With r2SCAN with the RPA's correction, we obtain for a neutral oxygen-site vacancy (V_O) in Ge1 Hf3 O8 (space group I-42m) a RPA-corrected E_f(V_O) of 4.54 eV.

Calculations on a neutral O vacancy in BiPd3O6 (space group Cmmm) with r2SCAN with the RPA's correction yield a RPA-corrected E_f(V_O) of 1.31 eV.

Calculations on a neutral oxygen-site vacancy (V_O) in nickel monoxide (space group Fm-3m) with r2SCAN+U with the RPA's correction yield a RPA-corrected E_f(V_O) of 4.07 eV.